First-principles data

Within transition-state theory on optB88-vdW//r²SCAN+rVV10, the reaction OH* + benzotriazole → C6H4N3* + H2O on amorphous Al₂O₃ film surface with an areal OH density of 7.2/nm² (surface cell area 1.11 nm², p = 10 Pa) (remark: r2SCAN+rVV10 missed its lab check on sticking probabilities; a higher saddle may lie on the way; one patch of a glass that a learned potential made; other bonds change too; the slab has a lower form) is found to have a log10 of the reaction probability at 250 °C of -1.0.